Calculated properties

crystal, symmetry, system, functional, remark, result
YCd2, P6/mmm, "(11-20) facet, 12.4 Å thick layer", WC, doubtful: it includes the strain energy of another functional's geometry, γ_surf 1.19 J m-2
TaMo, Cmmm, "(100) facet, 8.0 Å thick layer", PBEsol, -, work function φ 3.99 eV
Y2Ni2SiTe, R3m, "(11-20) facet, 6.4 Å thick layer", LDA, -, γ_surf 1.49 J m-2
alpha-CdSO4, -, "(100) facet, 13.0 Å thick layer", PBE, -, CBM depth below vacuum 4.54 eV
MgAl2H8, -, sheet, PBE, -, CBM depth below vacuum 3.19 eV
PtZnSn2, P-3m1, -, PBE, -, enthalpy of formation -0.32 eV/atom
GeC7, P-43m, "Sn substituting for Ge, 1 in 8", HSE06@PBE, -, calculated width of the largest electronic gap close to EF 3.330 eV; calculated HOMO-LUMO energy gap ΔEHL 3.330 eV
Ru5Pt, P-6m2, "ruthenium-site copper (Cu_Ru) (site 3 of 3), +1.5% biaxial strain in the (0001) plane, 1/20 doping", PBE, -, a 2.776 Å; lattice parameter c 12.90 Å; average distance from the dopant site to its 12 nearest neighbors 2.718 Å; atomic volume change ΔΩ/Ω0 -0.217 %
L10 TiGa, P4/mmm, -, revPBE, -, D(E) averaged from about 0.2 eV below to about 0.2 eV above EF 0.691 states/eV per atom; ⟨vF⟩ 4.272 10⁵ m/s
GeSi2, Cm, -, HSE06@PBE, -, calculated width of the largest electronic gap close to EF 0.943 eV; calculated HOMO-LUMO energy gap ΔEHL 0.943 eV
KNaLi2Te2, Pmma, "(110) facet, 4.6 Å thick layer", PBEsol, -, ionization potential (IP) 3.96 eV
Y2CoAgBi2, R3m, "(11-20) surface, 9.3 Å film", PBE, doubtful: the gap is so narrow that the bands may be crossed or inverted, calculated lowest direct band-gap energy E_dir 0.115 eV